Computed values

According to SevenNet-0 (machine-learned potential), ordered HgS₀.₅Se₀.₅ (P4/mmm) has a volume per atom of 23.3 Å³/atom.

According to SCAN, Zr3W3Al2C4 (P3m1) has a volume per atom of 13.6 Å³/atom.

According to PW91, aluminum orthovanadate (I4̄m2) (+1% (100) biaxial strain) has a volume per atom of 10.6 Å³/atom.

According to PET-OMat-S+D3(BJ) (machine-learned potential), In2SeS (P63mc) has a volume per atom of 27.9 Å³/atom.